{"compound": "trigonal GaAl2Sb3", "space_group": "P3m1", "method": "r²SCAN", "remark": "doubtful: it includes the strain energy of another functional's geometry", "ΔEf [eV atom⁻¹]": -0.25}
{"compound": "monoclinic LaYTa2O8", "space_group": "P2", "system": "point defect Ta_i^×, 24-atom supercell", "method": "HSE06@PBE", "calculated largest energy gap near the Fermi level [eV]": 3.256, "calculated occupied-unoccupied gap [eV]": 0.870, "net spin magnetisation per cell [μB]": 0.999, "maximum local spin moment [μB]": 0.362}
{"compound": "orthorhombic MgInAlO4", "space_group": "Imma", "system": "point defect Ge_Al, site fraction 1/4", "method": "AM05", "remark": "doubtful: it includes the strain energy of another functional's geometry", "substitution energy E_sub [eV]": 4.80}
{"compound": "monoclinic HfZr2Ti3N6 (100) surface", "space_group": "C2/m", "system": "14.0 Å thick film", "method": "GGA-PBEsol", "E_vac − EF [eV]": 3.02}
{"compound": "wurtzite InN", "space_group": "P63mc", "system": "(10-10) surface, 12.3 Å film", "experiment": "InN (P63mc): electron affinity = 5.8 eV (approximate)", "method": "GGA-PBEsol", "EA [eV]": 4.98}
{"compound": "orthorhombic ZrTiGe2Si2", "space_group": "F222", "method": "rev-vdW-DF2", "remark": "doubtful: it includes the strain energy of another functional's geometry", "ΔEf [eV atom⁻¹]": -0.47}
{"compound": "trigonal ScAl3N4", "space_group": "P3m1", "system": "point defect Si_Al (site 1 of 3), site fraction 1/12", "method": "HSE03", "calculated largest energy gap near the Fermi level [eV]": 3.710, "calculated occupied-unoccupied gap [eV]": 0.000, "maximum local spin moment [μB]": 0.139}
{"compound": "monoclinic ZnS", "space_group": "Cm", "system": "point defect Va_Zn^× (site 6 of 7), Zn-rich case, periodic cell with 42 atoms", "method": "r²SCAN", "remark": "doubtful: it includes the strain energy of another functional's geometry", "ΔEf [eV]": 4.57}
{"compound": "Li2TaNbO6", "space_group": "R3", "method": "r²SCAN", "bulk elastic modulus [GPa]": 125}
{"compound": "Cs2RbI3", "space_group": "I4/mmm", "method": "HSE06+D3(BJ)", "calculated largest energy gap near the Fermi level [eV]": 4.964, "calculated occupied-unoccupied gap [eV]": 4.964}
{"compound": "hexagonal TiSiC2 (11-20) surface", "space_group": "P63mc", "system": "8.1 Å thick film", "method": "GGA-PBEsol", "average distance from each atom to its closest neighbor [Å]": 1.879, "vertical distance between the film's topmost and bottommost nuclei [Å]": 6.687, "minimum nearest-neighbour distance [Å]": 1.796}
{"compound": "monoclinic Mn2V2O7 (010) surface", "space_group": "C2/m", "system": "8.5 Å thick film", "experiment": "Mn2V2O7 (phase not stated): ionisation energy = 5.5 eV (n-type film, UPS)", "method": "LDA", "ionisation energy [eV]": 4.98}
{"compound": "trigonal Zn6P3Br2Cl", "space_group": "P31m", "method": "PBE+D3(BJ)", "ΔEf [eV atom⁻¹]": -0.42}
{"compound": "orthorhombic NbW6", "space_group": "Fmmm", "method": "r²SCAN", "a-axis lattice constant [Å]": 3.182, "cell parameter along the b axis [Å]": 4.504, "lattice parameter c [Å]": 31.66, "calculated density [g/cc]": 17.51, "average distance from each atom to its closest neighbor [Å]": 2.741, "average distance d_avg from Nb to the 8 nearest atoms [Å]": 2.790}
{"compound": "InGaAl2S6", "space_group": "Cm", "method": "GGA-PBEsol", "ΔEf [eV atom⁻¹]": -0.84}
{"compound": "NbNO", "space_group": "I41md", "system": "(110) surface, 4.2 Å film", "method": "GGA-PBE", "ionisation energy [eV]": 5.55}